DFT results

PBEsol+SOC gives C14H22CuN4 in P-1 (under 1 GPa pressure) a magnetization M of 0.00 μB per atom. TASK predicts that CrIBr2 in C2 (spins alternating (001) planes) has a magnetization M of 0.00 μB per atom. HSE06 gives Fe3CoPdMn in P3m1 (under 10 GPa pressure) a magnetization M of 2.48 μB per atom. r²SCAN gives CrTl in Fd-3m a magnetization M of 0.00 μB per atom. r²SCAN+rVV10 predicts that NbMn2Te6 in C2/m has a magnetization M of 0.53 μB per atom. GGA-PBEsol gives Sr2ZrIrO6 in C2/m (at 2 GPa) a magnetization M of 0.06 μB per atom. mBEEF gives SnMoO4 in I41md a magnetization M of 0.33 μB per atom. r²SCAN gives CeSF (cerium fluorosulfide) in P4/nmm (+0.75% (001) biaxial strain) a magnetization M of 0.33 μB per atom. TASK predicts that Y2CoNi4Si3 in P-4m2 (under 6 GPa pressure) has a magnetization M of 0.26 μB per atom. LDA gives Mo2VSe2Te4 in P3m1 a magnetization M of 0.09 μB per atom. GGA-PBEsol gives TiIrCoCu in F-43m a magnetization M of 0.13 μB per atom. r²SCAN+rVV10 predicts that Co2Pt2CuRu2 in Pm has a magnetization M of 0.64 μB per atom. AM05+SOC predicts that CeLi2In in P4/mmm (P4/mmm order with 67% unlike pairs) has a magnetization M of 0.28 μB per atom. HSE06 predicts that Ni3Pt4Cu in P4/mmm (+3% strain applied along the [001] axis) has a magnetization M of 0.57 μB per atom. TM predicts that W2CrMn3 in R-3m has a magnetization M of 0.21 μB per atom. r²SCAN+rVV10 gives Hf2SnV2S10 in P-3m1 (with the lattice vectors of Hf2SnV2Se10) a magnetization M of 0.13 μB per atom.